Simulation summary

Task: estimate the DFT-PBEsol result for SnMg2SiN4 (space group Pm, no. 6) (remark: doubtful: it includes the strain energy of another functional's geometry).
Answer: energy relative to the composition-weighted average of MgSiN2 and MgSnN2 in their P3m1 forms -6.169 meV/atom